Co₂PtPd in Pmmm, biaxially strained by -0.75% in the (001) plane by DFT (PBEsol) => cell volume per atom 13 Å³/atom
galena (PbS) in Fm-3m, +1% biaxial strain in the (001) plane by HSE06@PBE => computed lowest direct bandgap 0.919 eV; vs expt.: unstrained PbS (rocksalt, Fm-3m): smallest direct gap 0.41 eV (300 K, direct)
K₂Ag₂SeTe in P4mm by PET-OMat-S (machine-learned potential) => C44 11.80 GPa
In₂GaAlO₆ in Cm by SevenNet-0 (machine-learned potential) => E_form -1.9 eV per atom
CoCdB2 in Amm2, at 5 GPa by DFT-LDA => cell volume per atom 10 Å³/atom
ScTiTaO6 in P42nm by LAK => me* 2.27 m_e
V2Se5 in I4/mmm by DFT (PBEsol) => E_form -0.2 eV per atom
Al4PAs3 in Pm by GFN1-xTB (tight binding) => min. optical phonon freq. at Γ (imag. as negative) 46.54 cm⁻¹
In₄Al₂N₃As₃ in Pmm2 by DFT (PBEsol) => N(E) within ~0.4 eV of EF 0.173 states/eV per atom
CdZn₂O₃ in Cmc2₁ by DFT (PBE) => first-shell O bond distance (max.) 2.243 Å
scandium orthotantalate in P4̄m2 by PBE+U => cell volume per atom 11 Å³/atom
Pb₂GeSe₃ in P3̄m1, +2.4% [0001]/[11̄00] shear strain by DFT (PBEsol) => ⟨dNN⟩ 2.913 Å, minimum first-shell coordination distance d_min of Pb 3.010 Å, first-shell Pb bond distance (max.) 3.074 Å